Simulation summary

We ran r²SCAN ΔSCF on the N_i–Ti_Hf center in monoclinic HfO2 (charge -1, on the O site with 3 Hf at 2.04 to 2.14 Å, atom: Ti with 7 O at 1.94 to 2.50 Å and 1 N at 1.98 Å, part of the defect) (remark: such values missed their lab check, which had only other elements) and found that its Ti 2p binding energy minus that of titanium substituting for hafnium in charge state 0 is -1.04 eV, its initial-state component of the Ti 2p XPS chemical shift, referenced to titanium substituting for hafnium in the 0 charge state is -0.94 eV and its Ti 2p XPS shift due to final-state effects (referenced to titanium substituting for hafnium in the 0 charge state) is -0.10 eV.
We ran r²SCAN ΔSCF on a Ti atom (bonded to 5 N at 1.96 to 2.19 Å and 1 Cl at 2.49 Å; bonded to the added Cl; 2.4 Å into the electrode from the electrode's outer plane) at Cl on N's site (in the electrode's outer plane) in a stack of m-phase ZrO2(010) film between TiN(001) contacts with 5.5 added oxygen atoms per square nanometer (remark: atoms' shifts narrowly missed their lab check; one small model of the interface) and found that its Ti 2p core-level shift relative to the same atom in the defect-free structure is -0.26 eV.